Calculated properties

| compound | space group | case | theory | result |
|---|---|---|---|---|
| CeEuCu4Si4 | No. 123 | 151Eu Mössbauer resonance | r2SCAN | chemical isomer shift of europium with respect to EuF3 -7.1 mm/s; quadrupole coupling eQV_zz at the Eu site 2.60 mm/s; Eu-site Vzz 2.07 ×10²¹ V/m²; europium electric field gradient (EFG) asymmetry parameter 0.00 |
| YCo2B2 | No. 139 | - | r2SCAN | real part of the dielectric constant at a wavelength of 633 nm 1.9; optical dielectric constant (imaginary part, 633 nm) 16 |
| Sc3Ni3Si | No. 12 | - | r2SCAN | hyperbolic spectral bandwidth Δ(ħω) 0.00 eV; interband ε2 averaged over 800–2500 nm 39 |
| K3Li2F6 | No. 69 | - | r2SCAN | cell volume per atom 14.3 Å³ per atom |